monoclinic Ge₅Si₂C (space group Pm), substitutional As on the Ge site (site 3 of 5), 1 in every 20 substituted
functional: HISS
remark: doubtful: a missing or small moment may come from starting with too little spin, or none
density of states N(E) averaged over approximately EF ± 0.4 eV: 0.108 states/eV per atom

SiP, substitutional Al on the Si site in a sheet, 1 in every 32 substituted
functional: r2SCAN meta-GGA
a-axis length: 3.532 Å
separation of the outermost nuclei along the surface normal: 4.396 Å
average bond length at the dopant site (4 nearest neighbors): 2.376 Å
relative change in area per atom: 0.691 %

orthorhombic Ag₂CdSiS₂Se₂ (space group Fmm2)
functional: PET-OMAD-S (machine-learned potential)
E_f: -0.38 eV per atom

tetragonal Cs₃MnH₅ (space group I4/mcm), neutral native H interstitial, 36 atoms/cell
functional: r2SCAN+rVV10
M_tot per cell: 19 μB
maximum spin magnetic moment on a single atom: 3.685 μB

tetragonal Nb₅Se₄ (space group I4/m)
functional: PBEsol+DMFT
largest lasting magnetic moment of any d shell in the paramagnetic regime: 0.103 μB
largest instantaneous d-shell moment m_inst: 1.707 μB

(100) tetragonal AgGa₂AsSe₂ surface (space group I4̄m2), 10.0 Å thin film
functional: HSE12
computed band gap: 0.32 eV

orthorhombic CrRu₆Pd₂ (space group Immm)
functional: DFT (PBEsol)
E_f: 0.11 eV per atom

(100) tetragonal PtCu₃ surface (space group I4/mmm), 5.6 Å thin film
functional: MEAM (force field)
γ_surf: 1.67 J/m²

(110) cubic Ta₂NbRu surface (space group Fm3̄m), 13.5 Å thin film
functional: r2SCAN-L
density of states N(E) averaged over approximately EF ± 0.2 eV: 0.785 states/eV per atom

trigonal Mn₆CN₂ (space group P3̄1m)
functional: PBEsol+DMFT
largest lasting magnetic moment of any d shell in the paramagnetic regime: 1.524 μB
largest instantaneous d-shell moment m_inst: 2.461 μB
mass enhancement m*/m: 3.407

trigonal Sc₈Cu₈PO₁₅ (space group P3m1)
functional: HSE06 hybrid DFT
computed largest gap near EF: 2.205 eV
maximum spin magnetic moment on a single atom: 0.286 μB

LaCu2Zn4 (space group I4/mmm), (101) surface, 12.1 Å film
functional: DFT (PBEsol)
density of states N(E) averaged over approximately EF ± 0.2 eV: 0.495 states/eV per atom